First-principles data

Q: What does r2SCAN give for tetragonal Ag2BInSe4 (I-4)?
A: The Ag root mean square displacement (1D RMSD) at 0 K is 0.056 angstrom, the In root mean square displacement (1D RMSD) at 0 K is 0.043 angstrom, the B root mean square displacement (1D RMSD) at 0 K is 0.061 angstrom and the Se root mean square displacement (1D RMSD) at 0 K is 0.045 angstrom.

Task: estimate the r2SCAN result for Sc2CrTeO8 (Cmmm).
Answer: Sc root mean square displacement (1D RMSD) at 0 K 0.041 angstrom, Cr root mean square displacement (1D RMSD) at 0 K 0.036 angstrom, Te root mean square displacement (1D RMSD) at 0 K 0.027 angstrom and O root mean square displacement (1D RMSD) at 0 K 0.054 angstrom

Task: estimate the r²SCAN+U result for trigonal Mn2Nb2O9Zn2 (P-3c1).
Answer: Zn root mean square displacement (1D RMSD) at 0 K 0.047 angstrom, Mn root mean square displacement (1D RMSD) at 0 K 0.044 angstrom, Nb root mean square displacement (1D RMSD) at 0 K 0.033 angstrom and O root mean square displacement (1D RMSD) at 0 K 0.057 angstrom

Task: estimate the r2SCAN result for monoclinic Ag2GeIn2S6 (Cc).
Answer: Ag root mean square displacement (1D RMSD) at 0 K 0.057 angstrom, In root mean square displacement (1D RMSD) at 0 K 0.044 angstrom, Ge root mean square displacement (1D RMSD) at 0 K 0.042 angstrom and S root mean square displacement (1D RMSD) at 0 K 0.056 angstrom

Task: estimate the r2SCAN result for rhombohedral CaO6TeZn2 (R3).
Answer: Ca root mean square displacement (1D RMSD) at 0 K 0.046 angstrom, Zn root mean square displacement (1D RMSD) at 0 K 0.046 angstrom, Te root mean square displacement (1D RMSD) at 0 K 0.029 angstrom and O root mean square displacement (1D RMSD) at 0 K 0.058 angstrom

Q: What does r²SCAN+U give for orthorhombic GaMgMoO4 (Imma)?
A: The Mg root mean square displacement (1D RMSD) at 0 K is 0.049 angstrom, the Ga root mean square displacement (1D RMSD) at 0 K is 0.035 angstrom, the Mo root mean square displacement (1D RMSD) at 0 K is 0.031 angstrom and the O root mean square displacement (1D RMSD) at 0 K is 0.051 angstrom.

Q: What does r2SCAN give for Ac2O2Se (P-3m1)?
A: The Ac root mean square displacement (1D RMSD) at 0 K is 0.029 angstrom, the O root mean square displacement (1D RMSD) at 0 K is 0.060 angstrom and the Se root mean square displacement (1D RMSD) at 0 K is 0.042 angstrom.

Task: estimate the r2SCAN result for orthorhombic Cu2SSe2Si (Cmc21).
Answer: Cu root mean square displacement (1D RMSD) at 0 K 0.053 angstrom, Si root mean square displacement (1D RMSD) at 0 K 0.049 angstrom, Se root mean square displacement (1D RMSD) at 0 K 0.042 angstrom and S root mean square displacement (1D RMSD) at 0 K 0.049 angstrom